| Compound | System | Functional | Remark | Height of Ni above the clean surface's top atoms [Å] | Displacement of Ni from the lattice site [Å] | Distance from Ni to the nearest Si [Å] | Distance from Ni to the nearest Ti [Å] | Bader charge of Ni [e] | Largest displacement of a host atom [Å] |
|---|---|---|---|---|---|---|---|---|---|
| substitutional Ni replacing one Si atom in the outermost plane of the Si-terminated C49-TiSi2(021) surface | axes a < c < b, Ni relaxes off the site | rev-vdW-DF2 | the real surface would probably be partly covered by its own adatoms | -0.05 | 0.91 | 2.33 | 2.41 | -0.47 | 0.22 |